Simulation summary

According to r2SCAN meta-GGA, trigonal Tb2O2Se [P-3m1, no. 164] has a cell volume per atom of 17.5 Å^3/atom.
At the r2SCAN meta-GGA level, monoclinic Mn5PdS8 [C2/m, no. 12] shows a cell volume per atom of 18.7 Å^3/atom.